Calculated properties

Crystal, Case, Functional, Remark, Recoil ejection threshold [eV], Threshold recoil energy divided by the unrelaxed removal energy
clean Mo(100) + 5.1 F/nm², "recoil ejection of Mo from the surface, outward normal kick, Mo site with 9 Mo-Mo and 1 Mo-F bonds to the surface, 1.48 Å down from the uppermost atom, 0.79 nm² surface cell at 0 K", r²SCAN molecular dynamics, this method missed its lab check on differences between elements' cohesive energies; r2SCAN probably overstates the slab's magnetism; it probably has to squeeze past another atom, 6.91, 1.02